With HSE06, we obtain for an Al-for-Si substitution adjacent to antisite C on the Si sublattice in 4H-SiC (4H polytype, charge 0, spin 1/2, on the quasi-cubic site of Si and the quasi-cubic site of Si, about C1 symmetry, nucleus: C with 4 C at 1.59 to 1.68 Å, part of the defect, 1.59 Å from the atom with the most spin) an isotropic ¹³C hyperfine coupling a of -18.0 MHz, an axial ¹³C hyperfine coupling b (A∥ = a + 2b) of 1.13 MHz, a net spin on the atom (in its Voronoi cell) of -0.003 electrons, a net s spin on the atom (in its PAW sphere) of -0.003 electrons and a net p spin on the atom (in its PAW sphere) of -0.006 electrons.

With HSE06, we obtain for Be at a substitutional site adjacent to a H interstitial defect in cubic C (space group #227) (charge 0, spin 1/2, about Cs symmetry, nucleus: C with 4 C at 1.50 to 1.56 Å, 1.5 Å from the atom with the most spin) (remark: probably depends on the cell's size) an isotropic ¹³C hyperfine coupling a of -8.33 MHz, an axial ¹³C hyperfine coupling b (A∥ = a + 2b) of 2.64 MHz, a net spin on the atom (in its Voronoi cell) of 0.010 electrons, a net s spin on the atom (in its PAW sphere) of -0.001 electrons and a net p spin on the atom (in its PAW sphere) of 0.005 electrons.